Computed values

## C2H6N4O [P2_1/c]
r2SCAN+rVV10 results
electron effective mass along the b axis: 1.2 m_0
electron effective mass at 8° from c*: 1.9 m_0
electron effective mass along a direction 8° from [100]: 13 m_0

## C2H6Cl4STe [P21/c]
r2SCAN+rVV10 results
electron m* (∥ c): 0.49 m_0
electron effective mass along the b axis: 1.2 m_0
conduction-band effective mass along the bc-plane normal: 7.5 m_0

## NiHf2S4 [Cm]
r2SCAN results
effective mass of electrons at an angle of 5° to the crystallographic c axis: 0.65 m_0
effective electron mass at 5° to the a* axis: 0.96 m_0
electron effective mass along the b axis: 0.97 m_0

## SnGeTe2 [Pnma]
r2SCAN+rVV10 results
electron m* (∥ c): 0.22 m_0
electron effective mass along the b axis: 0.36 m_0
electron effective mass me* along the a direction: 1.3 m_0

## alpha-FeSO4 [Cmcm]
r2SCAN+U results
electron effective mass along the b axis: 7.7 m_0
electron m* (∥ c): 12 m_0
electron effective mass me* along the a direction: 19 m_0

## Tl2VBrCl5 [Imm2]
r2SCAN+U+rVV10 results
electron effective mass along the b axis: 1.6 m_0
electron effective mass me* along the a direction: 2.6 m_0
electron m* (∥ c): 42 m_0

## C34H26O4 [P-1]
r2SCAN+rVV10 results
electron effective mass along a direction 12° from [100]: 3.5 m_0
effective mass of electrons at an angle of 11° to the crystallographic b axis: 9.5 m_0
electron effective mass at 2° from c*: 25 m_0

## sodium cadmium neptunium sulfide (Na3Cd2NpS6) [C2/m]
r2SCAN results
electron effective mass me* along the a direction: 2.7 m_0
electron effective mass along the b axis: 6.4 m_0
conduction-band effective mass normal to the (001) plane: 12 m_0

## AlFeO2Cl2 [Pmm2]
r2SCAN+U+rVV10 results
electron effective mass me* along the a direction: 0.90 m_0

## HgBa2O2Br2 [C2/m]
r2SCAN+rVV10 results
effective electron mass at 10° to the a* axis: 0.56 m_0
effective mass of electrons at an angle of 10° to the crystallographic c axis: 0.57 m_0
electron effective mass along the b axis: 0.59 m_0

## C8H11N5 [P-1]
r2SCAN+rVV10 results
conduction-band effective mass at 18° from [10−1]: 10 m_0
conduction-band effective mass at 6° from [101]: 24 m_0

## C30H30CoN4O10 [P-1]
r2SCAN+rVV10 results
conduction-band effective mass 9° off the ac-plane normal: 2.2 m_0
effective mass of electrons at an angle of 13° to the crystallographic c axis: 8.8 m_0
effective electron mass at 17° to the a* axis: 16 m_0

## KBiMgS3 [P21/m]
r2SCAN+rVV10 results
electron effective mass along the b axis: 0.29 m_0
conduction-band effective mass at 4° from [101]: 1.2 m_0
conduction-band effective mass at 2° from [10−1]: 14 m_0

## silver cobalt fluoride (Ag3CoF6) [Immm]
r2SCAN+U results
electron effective mass me* along the a direction: 0.54 m_0
electron m* (∥ c): 0.54 m_0
electron effective mass along the b axis: 0.56 m_0

## NaCoSeS [R3m]
r2SCAN results
electron mass m* in the basal (ab) plane: 0.44 m_0
electron m* (∥ c): 0.73 m_0

## cerium copper sulfide (CeCuS2) [P2_1/c]
r2SCAN results
effective mass of electrons at an angle of 12° to the crystallographic c axis: 3.2 m_0
electron effective mass along the b axis: 4.0 m_0
effective electron mass at 12° to the a* axis: 14 m_0

## sodium cobalt oxide (Na2CoO3) [C2/m]
r2SCAN+U results
electron effective mass along the b axis: 1.7 m_0
conduction-band effective mass at 8° from [101]: 2.2 m_0
conduction-band effective mass at 3° from [10−1]: 6.8 m_0

## strontium thulium copper selenide (SrTmCuSe3) [Cmcm]
r2SCAN results
electron effective mass me* along the a direction: 0.33 m_0
electron effective mass along the b axis: 0.89 m_0
electron m* (∥ c): 0.97 m_0

## cesium calcium uranium sulfide (Cs3Ca2US6) [C2/m]
r2SCAN+rVV10 results
conduction-band effective mass at 15° from [10−1]: 3.7 m_0
electron effective mass along the b axis: 8.5 m_0
conduction-band effective mass at 6° from [101]: 12 m_0

## lithium lead plutonium chloride (LiPbPuCl6) [P-31c]
r2SCAN+rVV10 results
electron mass m* in the basal (ab) plane: 33 m_0
electron m* (∥ c): 43 m_0

## Tl2NpO2F4 [C2/m]
r2SCAN results
electron effective mass along the b axis: 9.7 m_0

## silver cobalt chloride (AgCoCl4) [P2/c]
r2SCAN+U+rVV10 results
conduction-band effective mass normal to the (001) plane: 1.4 m_0
electron effective mass me* along the a direction: 4.9 m_0
electron effective mass along the b axis: 6.1 m_0

## Ag2BaGeSeS3 [P1]
r2SCAN+rVV10 results
conduction-band effective mass at 2° from [101]: 0.24 m_0
conduction-band effective mass at 3° from [011]: 0.32 m_0
conduction-band effective mass at 3° from [110]: 0.42 m_0

## potassium sodium bromide (KNa4Br5) [C2/m]
r2SCAN+rVV10 results
effective electron mass at 12° to the a* axis: 0.35 m_0
electron effective mass perpendicular to that direction: 0.34 m_0

## chromium zirconium niobium fluoride (Cr4Zr3NbF24) [Pm]
r2SCAN+U results
electron effective mass along the b axis: 23 m_0

## CsSbO(OH)4 [P-1]
r2SCAN results
conduction-band effective mass at 18° from [01−1]: 0.45 m_0
conduction-band effective mass at 15° from [1−1−1]: 0.51 m_0
conduction-band effective mass at 22° from [110]: 0.56 m_0

## gold(II) sulfate [C2/c]
r2SCAN results
effective mass of electrons at an angle of 7° to the crystallographic c axis: 9.9 m_0
effective electron mass at 7° to the a* axis: 22 m_0
electron effective mass along the b axis: 29 m_0

## KNb3O8 [Pmmn]
r2SCAN results
electron effective mass me* along the a direction: 0.60 m_0
electron effective mass along the b axis: 0.89 m_0

## zinc indium oxide (Zn3In2O6) [P1]
r2SCAN results
electron effective mass at 2° from c*: 0.22 m_0
electron effective mass perpendicular to that direction: 0.20 m_0

## C10H12N2O10Zn2 [P2_1/c]
r2SCAN+rVV10 results
electron effective mass at 7° from c*: 23 m_0

## C4H9NO3 [P2_12_12_1]
r2SCAN+rVV10 results
electron m* (∥ c): 8.6 m_0
electron effective mass me* along the a direction: 12 m_0
electron effective mass along the b axis: 21 m_0

## KRb2As2Cl9 [P321]
r2SCAN+rVV10 results
electron mass m* in the basal (ab) plane: 0.56 m_0
electron m* (∥ c): 0.52 m_0